Computed values

GGA-PBEsol gives wurtzite Al0.67Sc0.33N with Ca on 8.33% of the cation sites and Ti on 8.33% of the cation sites (stress-free, one quasi-random Al24Sc16Ti4Ca4N48 cell) an open-circuit longitudinal sound velocity along the c axis of 7.69 km s⁻¹.
HSE predicts that wurtzite GaN with Zn on 25% of the cation sites and Sn on 25% of the cation sites (stress-free, one quasi-random Ga24Zn12Sn12N48 cell) (remark: not checked against measurements) has an open-circuit longitudinal sound velocity along the c axis of 7.18 km s⁻¹.